Calculated properties

1. Pt2RhSe6 in C2/m, no. 12: r²SCAN+rVV10 Im ε_inter at ħω = 3 eV 17, Im ε_inter at ħω = 5 eV 5.7
2. Ca2Ni4As3P in P-4m2, no. 115: DFT-r2SCAN Im ε_inter at ħω = 3 eV 7.6, Im ε_inter at ħω = 5 eV 9.0
3. Zr2TeSe2 in C2/c, no. 15: DFT-r2SCAN Im ε_inter at ħω = 0.5 eV 21, Im ε_inter at ħω = 0.75 eV 23, Im ε_inter at ħω = 1 eV 18, Im ε_inter at ħω = 1.25 eV 14, Im ε_inter at ħω = 1.5 eV 9.4, Im ε_inter at ħω = 2 eV 6.4
4. LaAgIn6 in P4/mmm, no. 123: DFT-r2SCAN Im ε_inter at ħω = 0.5 eV 115, Im ε_inter at ħω = 0.75 eV 46, Im ε_inter at ħω = 1 eV 36, Im ε_inter at ħω = 1.25 eV 29, Im ε_inter at ħω = 1.5 eV 31, Im ε_inter at ħω = 2 eV 28
5. Sr2Pd3PtBi4 in P-4m2, no. 115: r²SCAN+rVV10 Im ε_inter at ħω = 3 eV 8.4, Im ε_inter at ħω = 5 eV 7.6
6. Sc2ZrZn2 in P4/mbm, no. 127: DFT-r2SCAN Im ε_inter at ħω = 3 eV 9.9, Im ε_inter at ħω = 5 eV 5.9
7. Zr2NiPdCu2Al2 in P-4m2, no. 115: DFT-r2SCAN Im ε_inter at ħω = 0.5 eV 13, Im ε_inter at ħω = 0.75 eV 43, Im ε_inter at ħω = 1 eV 38, Im ε_inter at ħω = 1.25 eV 28, Im ε_inter at ħω = 1.5 eV 22, Im ε_inter at ħω = 2 eV 12
8. Co2MnAl in P4/mmm, no. 123: DFT-r2SCAN Im ε_inter at ħω = 0.5 eV 75, Im ε_inter at ħω = 0.75 eV 37, Im ε_inter at ħω = 1 eV 22, Im ε_inter at ħω = 1.25 eV 15, Im ε_inter at ħω = 1.5 eV 12, Im ε_inter at ħω = 2 eV 18